Computed values

MACE-MPA-0 (machine-learned potential) gives Cd substituting for In in Au2InGa2 (space group P6_3/mmc) (1 in 6) an energy of substitution of 0.12 eV.